c-C(CH2CH3)CH2CH2CH2CH/Ir(100) by r2SCAN+rVV10//rev-vdW-DF2 (remark: the same calculation in rev-vdW-DF2 missed its lab check on binding energies) -> adsorption free energy in the harmonic approximation at 200 °C and 10 Pa -0.84 eV, adsorption free energy in the harmonic approximation at 300 °C and 10 Pa -0.55 eV, adsorption free energy in the harmonic approximation at 400 °C and 10 Pa -0.26 eV